Q: What does PBEsol give for Be_Ga in hexagonal InGaO3 (No. 194) (1-in-6 replacement) (remark: doubtful)?
A: The net spin moment of the cell is 1 μB.

Q: What does HSE06 give for V_S⁰ (site 2 of 5) in Cd8S5Te3 (No. 8) (calculated in a cell of 32 atoms)?
A: The computed widest gap near the Fermi level is 1.178 eV and the computed gap between filled and empty levels is 1.178 eV.

Task: estimate the BEEF-vdW result for Co substituting for Ni in NiZrGeAs (P4/nmm) (1 in 8) (remark: doubtful: it includes the strain energy of another functional's geometry).
Answer: substitution energy 0.1 eV

Task: estimate the r2SCAN+rVV10 result for B substituting for Zn (site 2 of 3) in Zn3S2Se (P21) (1 in 12).
Answer: substitution energy 3.7 eV

Q: What does rVV10 give for Cl_S (site 2 of 2) in Hf3TiS4Se4 (No. 164) (1-in-12 replacement)?
A: The substitution energy is -0.1 eV.

Q: What does PBEsol give for Ag substituting for Pd (12-fold site) in Pd5ZnSe (P4/mmm) (1 in 20)?
A: The density of states within about 0.4 eV of the Fermi level is 0.319 states/eV per atom.

Task: estimate the rMS-RPBEl result for S_Te (site 2 of 4) in GeBi4Te7 (No. 164) (1-in-21 replacement) (remark: doubtful: it includes the strain energy of another functional's geometry).
Answer: substitution energy 0.2 eV

Q: What does HSE06 give for O_i⁰ in Cs2ZrSe3 (No. 63) (24-site supercell, all Δμ = 0 relative to the elemental phases)?
A: The defect formation energy is -1.1 eV.

Task: estimate the PBEsol+SOC result for TiVO4 (I41md).
Answer: net moment 0.2 μB per atom

Task: estimate the r2SCAN result for Cd_Zn (4-fold site) in LaZn3In (No. 12) (1-in-18 replacement).
Answer: substitution energy 0.1 eV

Q: What does MS-B86bl give for the (100) surface of Pd2Au2Ag3 (C2/m) (8.8 Å film) (remark: doubtful: it includes the strain energy of another functional's geometry)?
A: The surface energy is 1.3 J/m².

Task: estimate the r2SCAN+D4 result for the (010) surface of LuB2C (Pbam) (13.5 Å film).
Answer: surface energy 3.2 J/m²

Q: What does r2SCAN give for a neutral Ni-on-Zn antisite (14-fold site) in PdNiZn5 (P4/mmm) (28-atom cell, from the pure elements)?
A: The defect formation energy is -0.3 eV.

Task: estimate the HSE06 result for Nb2Ir2GaBi (No. 122).
Answer: volume 19 Å³ per atom

Task: estimate the PET-OMat-S (machine-learned potential) result for K2CdGeS4 (No. 121).
Answer: energy of formation -0.9 eV per atom

Task: estimate the r2SCAN+D3(BJ) result for a (010) slab of ZnBi2F8 (No. 12) (t_film = 7.3 Å).
Answer: electron affinity 3.0 eV

Task: estimate the r2SCAN result for Ag_Sn in hexagonal Ti3Sn (25% Ag doping) (remark: doubtful: the average over energy may be far from the value at the Fermi level itself, and can even change the other way).
Answer: density of states within about 0.4 eV of the Fermi level 1.088 states/eV per atom

Q: What does HSE06 give for a (110) slab of CaLaInGa (No. 216) (t_film = 8.0 Å)?
A: The density of states within about 0.2 eV of the Fermi level is 0.471 states/eV per atom.

Q: What does BEEF-vdW give for a (001) slab of LaNi4In6 (No. 121) (t_film = 14.2 Å)?
A: The density of states within about 0.2 eV of the Fermi level is 0.746 states/eV per atom.

Q: What does PET-OMat-S (machine-learned potential) give for Fe6Co2Pt (No. 71)?
A: The elastic Debye temperature is 403.6 K.

Q: What does r2SCAN+rVV10 give for Sb_Sn in lead metastannate (PbSnO3) (No. 148) (1-in-8 replacement) (remark: doubtful)?
A: The substitution energy is 2.2 eV.

Task: estimate the PBEsol+SOC result for a film, in (0001) orientation, of Rh2Pd3 (t_film ≈ 11 Å, surface ∥ parent {111}_cubic, outermost Rh → Co).
Answer: work function 4.9 eV

Task: estimate the HISS+SOC result for a (100) slab of LaRuCoB2 (No. 119) (t_film = 9.4 Å).
Answer: computed band gap 0.0 eV

Q: What does r2SCAN give for BaIn2O4 (No. 227)?
A: The longitudinal speed of sound in a polycrystal is 4.933 km/s, the transverse speed of sound in a polycrystal is 1.962 km/s and the elastic Debye temperature is 261.9 K.